[HISS] ordered Mg0.2Hg0.4Zn0.4Te in R3m, (11-20) slab, 4.5 Å thick (remark: doubtful: it includes the strain energy of another functional's geometry): specific surface energy = 0.2 J/m^2
[BLYP] HfMoN2 in Pnma, (100) surface, 5.4 Å film: density of states N(E) averaged over approximately EF ± 0.2 eV = 0.454 states/eV per atom
[PBEsol] SrCo3Rh2P2 in Cm: aggregate compressional wave velocity VP = 5.748 km/s, polycrystalline transverse sound velocity = 3.147 km/s, θD from the mean sound velocity = 433.7 K
[r2SCAN+D3(BJ)] LiO2Cl in P42/ncm, sheet, 2 layers: cleavage energy Ecl = 0.3 J/m^2
[r2SCAN] Y8NSe3S3 in R-3m, neutral N self-interstitial, supercell size: 30 atoms: largest host-atom relaxation distance = 0.567 Å
[HSE06] niobium monosulfide in P-6m2, Se at the S position, 12.5% Se substitution (remark: doubtful: the cells may differ in a second way, such as a distortion that only some of them made, so their differences needn't come from the stated change): density of states N(E) averaged over approximately EF ± 0.4 eV = 0.441 states/eV per atom
[MACE-MPA-0 (machine-learned potential)] Co7Ni5 in Pmm2, neutral Ni vacancy defect (next to 5 Co and 7 Ni), 36-site supercell, μ_Ni at the Ni-rich limit: ΔEf = 1.7 eV
[HSE06] BaIn2Te4 in Cccm, P at the Te position (site 1 of 2), 1 of 16 replaced: calculated largest gap near EF = 0.931 eV, calculated E_gap (HOMO-LUMO) = 0.931 eV, cell spin magnetic moment = 1 Bohr magnetons, max. atomic spin moment ms = 0.526 Bohr magnetons
[HSE06] NbMoN2 in P6_3/mmc: density of states N(E) averaged over approximately EF ± 0.2 eV = 0.188 states/eV per atom
[vdW-DF-C09] GeSi3C3Sn in Pm, As substituting for Sn, 1 in 4 (remark: doubtful: it includes the strain energy of another functional's geometry): energy of substitution = 0.9 eV
[PBEsol] LaYSbO2 in I4mm, (100) slab, 7.8 Å thick (remark: doubtful): work function φ = 3.2 eV
[PET-MAD-S 1.6 (machine-learned potential)] ScHf2Cu9 in C2/m, Au at the Cu position (site 3 of 3), 1 of 27 replaced: energy of substitution = -0.3 eV
[PET-OMat-S (machine-learned potential)] Mg2Rh in P-62m, Ag at the Mg position (12-fold site), 1 of 18 replaced: energy of substitution = 0.6 eV
[r2SCAN] Fe3Ir in Pmmn, (100) slab, 4.0 Å thick: calculated band gap Eg = 0.0 eV
[BEEF-vdW] ZrPd2Sb in P6_3/mmc (remark: doubtful: it includes the strain energy of another functional's geometry): heat of formation = -0.6 eV/atom
[HSE06] half-Heusler MgPdSb, (110) slab, 15.5 Å thick: calculated band gap Eg = 0.0 eV